Calculated properties

formula & case & functional & remark & result \\
\hline
gaseous Se(NH2)(NEt2) & name: amido(diethylamido)selenium & CCSD(T)//ωB97X-D3(BJ) & not checked against measurements; the ion is at best metastable & adiabatic IP 7.30 eV; AEA -0.05 eV; vertical electron detachment energy of the anion 1.35 eV \\
gaseous NbI5 & name: niobium pentaiodide & CCSD(T)//ωB97X-D3(BJ) & not checked against measurements & adiabatic ionization energy (AIE) including structural rearrangement of the cation 8.08 eV \\
gaseous MgCp(OH2) & name: aqua(cyclopentadienyl)magnesium & ωB97M-V//ωB97X-D3(BJ) & not checked against measurements & adiabatic IP 4.84 eV \\